First-principles data

Formula; Symmetry; Method; Remark; v_t (polycrystal) [km/s]; Debye temperature (elastic) [K]
CsRbAs2O4; Pmc21; MACE-MPA-0+D3(BJ) (machine-learned potential); -; 1.390; 167.4
titanium orthosilicate (TiSiO4); #65; DFT-PBEsol; -; 5.934; 939.7
Cd2HgZn2Te5; #8; Stillinger-Weber (force field); -; 1.758; 185.4
LuAl2GaO6; #8; MACE-MPA-0+D3(BJ) (machine-learned potential); -; 3.465; 515.7
Cd2Sn2AsP3; #5; PET-OMat-S (machine-learned potential); -; 2.412; 266.4
HfZrAl6; Cmcm; MACE-MPA-0 (machine-learned potential); -; 3.946; 505.2
K2BiPb3; R-3m; PET-OMat-S (machine-learned potential); -; 1.103; 111.0
Hf2ZrCN2; #6; PET-OMat-S (machine-learned potential); -; 3.743; 537.5
Pb2Ge2TeSe3; #8; PET-MAD-S 1.6 (machine-learned potential); -; 1.239; 133.3
Ti2GeO6; C2; rigid-ion Morse (force field); doubtful; 2.659; 339.1
Al4In2WO12; #1; MACE-MPA-0+D3(BJ) (machine-learned potential); -; 3.134; 480.7
ordered Al0.75In0.25P; #215; DFT-PBEsol; -; 3.674; 437.9
Na5Li; #164; PET-MAD-S 1.6 (machine-learned potential); -; 1.841; 187.6
ordered Sn0.25Si0.25Ge0.5; #8; GFN1-xTB (tight binding); -; 2.137; 239.8
SiC7; #215; MACE-MPA-0 (machine-learned potential); -; 7.802; 1350
Ga3As2PO12; C2; DFT-PBEsol; -; 2.385; 330.3